Simulation summary

harmonic transition-state theory on optB88-vdW//rev-vdW-DF2 predicts that the decomposition of surface-bound CH2COH to surface-bound CHCOH and hydrogen adatom on Rh(111) (remark: the same calculation in rev-vdW-DF2 missed its lab check on barriers) has a log10 of the forward rate constant in s⁻¹ (200 °C) of 10.2, a log10 of the forward rate constant in s⁻¹ (300 °C) of 10.7, a log10 of the forward rate constant in s⁻¹ (400 °C) of 11.1 and a log10 of the backward rate constant in s⁻¹ (300 °C, per site at unit coverages) of 7.2.
CCSD(T)//ωB97X-D3(BJ) predicts that the gas-phase dissociative electron attachment e⁻ + SiHEt2 → SiEt2⁻ + H (remark: not checked against measurements) has a thermochemical threshold energy at 0 K of 2.22 eV.
HSE predicts that interstitial rhenium in diamond cubic Si (charge 0, spin 1/2, about D2 symmetry, nucleus: Si with 4 Si at 2.35 to 2.39 Å and 1 Re at 2.72 Å, 2.72 Å from the atom with the most spin, mean of 2 alike, the higher in isotropic coupling's size of 2 such) (remark: sensitive to the k-mesh; rough, as it's sensitive to the k-mesh; the isotropic part lacks core polarization) has a principal ²⁹Si hyperfine value (smallest in size) of 19.8 MHz, a principal ²⁹Si hyperfine value (middle in size) of 22.3 MHz and a principal ²⁹Si hyperfine value (largest in size) of 23.0 MHz.
LC-ωPBE-D3(BJ)/SMD//B3LYP-D4 with no outer waters gives the aqueous half-reaction [TiO(OH)3]⁻ + H2O + H⁺ + e⁻ ⇌ [Ti(OH)4(H2O)]⁻ (remark: the same calculation in ωB97M-V/SMD missed its lab check; the method's mean absolute error on like measurements is 0.44 V) a standard reduction potential vs SHE of -0.77 V.
scalar-relativistic MP2 gives the Ge + Pt system (two neutral atoms in free space) (lowest electronic state found, head-on collision, vs. center-of-mass energy) (remark: not checked against measurements; lacks spin-orbit coupling, which matters here) a distance of closest approach (at 1 eV) of 1.672 Å, a distance of closest approach (at 3 eV) of 1.630 Å, a distance of closest approach (at 10 eV) of 1.526 Å, a distance of closest approach (at 30 eV) of 1.365 Å, a distance of closest approach (at 100 eV) of 1.139 Å and a distance of closest approach (at 300 eV) of 0.909 Å.
rev-vdW-DF2 predicts that TaI5(a) + Al(a) → TaI4(a) + AlI(a) on Al3Ta(110) (Al-terminated) (remark: close to its periodic image, so may depend on the cell's size) has a Ta-I distance in the transition state (breaking bond) of 3.48 Å, a I-Al distance in the transition state (forming bond) of 3.86 Å, a magnitude of the transition state's imaginary frequency (rigid slab) of 33 cm-1, a net Bader charge on the adsorbate in the transition state of -1.96 e and a zero-point correction to the forward barrier of -0.01 eV.
PW6B95-D3(BJ)//ωB97X-D3(BJ) predicts that the protolytic cleavage of a ligand from MoCl5 by (CH3)2NNH2 yielding Mo(CH3N(CH3)NH)Cl4 and HCl in the gas phase (remark: the same calculation in ωB97M-V missed its lab check on transition metals' reaction enthalpies) has a reaction enthalpy at 298 K of -68.1 kJ/mol.
rev-vdW-DF2 gives the SiF3I* → SiF2I* + F* step on the Si-terminated RhSi(011) slab (MnP prototype, axes b < a < c) (remark: further bonds break past the saddle) a Si-F distance in the transition state (breaking bond) of 1.65 Å, a magnitude of the transition state's imaginary frequency (rigid slab) of 115 cm-1, a net Bader charge on the adsorbate in the transition state of -0.21 e and a zero-point correction to the forward barrier of -0.02 eV.
scalar-relativistic r2SCAN predicts that the Ca + Ag system (two neutral atoms in free space) (unrestricted formalism, lowest electronic state obtained) has an expectation value of S² (1.2 Å apart) of 0.76, an expectation value of S² (1.3 Å apart) of 0.76, an expectation value of S² (1.4 Å apart) of 0.76, an expectation value of S² (1.5 Å apart) of 0.76, an expectation value of S² (1.6 Å apart) of 0.75 and an expectation value of S² (1.8 Å apart) of 0.76.
r²SCAN predicts that F segregated at the Σ3 (112)[1-10] symmetric tilt grain boundary in fcc Ir (one Ir atom replaced by solute per 0.72 nm² of GB, 3.7 Å from the boundary plane) (remark: this method missed its lab check) has a segregation energy from a substitutional site in bulk Ir (negative if bound) of -0.38 eV.
B3LYP-D4/C-PCM predicts that the first intermediate in the aqueous oxidation of the Ge-Si bond of Ge(SiH3)(OH)2-SiH3 (a cluster model of SiGe) by H2O2 (6 further explicit waters, etchant at 1 mol/L, multistep oxidation; at this point: with the bond whole) has a Ge-Si distance (bond to the leaving group) of 2.965 Å.
r2SCAN+rVV10 on r2SCAN geometries gives an extra Co atom in FSG dielectric (SiOF) (7% F) (cell average, taking the minimum-energy configuration from each cell) (remark: not checked against measurements; the glass is a bond-switching model) a transition level above valence band (+2/+1) of 1.80 eV, a transition level above valence band (+1/0) of 4.32 eV and a transition level above valence band (0/-1) of 4.65 eV.
rev-vdW-DF2//r2SCAN+rVV10 gives the reaction SiH2(g) + CH3* → CH2(SiH3)* (insertion in a surface bond) at a surface C atom on 4H-SiC(000-1) that is otherwise covered with H (co-adsorbed H on an adjacent C, slab supercell with 0.98 nm² surface area per side) (remark: not checked against measurements; a structure isn't fully relaxed) a transition-state energy (relative to the separated reactants) of 0.26 eV.
PBE0-D3(BJ)//ωB97X-D3(BJ) gives the gas-phase dissociative ionization e⁻ + CF2Br2 → CF2Br + Br⁺ + 2 e⁻ a thermochemical threshold energy at 0 K of 14.41 eV.
transition-state theory on ωB97M-V//r2SCAN+rVV10 predicts that the reaction O-H* + HfCl4 → O-HfCl3* + HCl on a-SiO2 (4.1 OH/nm²) (1.45 nm² periodic slab, gas held at 10 Pa) (remark: r2SCAN+rVV10 missed its lab check on sticking probabilities; one patch of a glass that a learned potential made; the slab has a lower form) has a log10 of the net rate per site in s⁻¹, ignoring competing reactions (150 °C) of 4.1, a log10 of the net rate per site in s⁻¹, ignoring competing reactions (250 °C) of 4.1, a log10 of the net rate per site in s⁻¹, ignoring competing reactions (350 °C) of 4.0 and a log10 of the net rate per site in s⁻¹, ignoring competing reactions (450 °C) of 3.9.
RPBE//r2SCAN+rVV10 gives the reaction SbH3(g) → SbH2* + H* (dissociative adsorption) at neighbouring atoms of two dimers in one row (bare Ge and bare Ge) on clean Ge(001)-2×1 (2.56 nm² cell) (remark: r2SCAN+rVV10 missed its lab check on barriers; a barrierless path may exist) an activation barrier (from the adsorbed state) of 0.38 eV, a transition-state energy (relative to the separated reactants) of 0.20 eV and a reverse barrier of 1.14 eV.